1. rhombohedral GaInTe$_{2}$ (space group R$\bar{3}$m): DFT (r2SCAN) N(E) within ~0.2 eV of E$_{F}$ 0.410 states/eV per atom, average Fermi velocity 9.325 10⁵ m/s
2. orthorhombic LaCeTe$_{6}$ (space group Amm2), atomically thin sheet, layer count 1: DFT (LDA) (remark: doubtful: it includes the strain energy of another functional's geometry) E$_{f}$ -1.00 eV atom⁻¹
3. tetragonal NbTiCN (space group P4/mmm), neutral vacant Nb site, 32-atom supercell, referenced to the pure elements: DFT-PBEsol E$_{form}$ 4.91 eV
4. cubic Sc$_{3}$ThAs$_{4}$ (space group Pm$\bar{3}$m): r²SCAN+SOC N(E) within ~0.4 eV of E$_{F}$ 0.275 states/eV per atom